atomic hydrogen adsorbed on ruthenium (0001) with nitrogen preadsorbed at 3.9 atoms/nm², 1.02 nm² cell by rev-vdW-DF2 (remark: the search may have missed a lower arrangement of the layer) -> net Bader charge on the adsorbate -0.22 e, work function change on adsorption -0.01 eV, highest harmonic wavenumber of the adsorbate 1178 cm-1
cyclo-C(CH₂CH₃)CH₂CH₂CH₂CHCH adsorption structure on Mo(321) by rev-vdW-DF2 -> net Bader charge on the adsorbate -0.69 e, work function change on adsorption (one adsorbate per 1.11 nm²) -0.73 eV, highest harmonic wavenumber of the adsorbate 3033 cm-1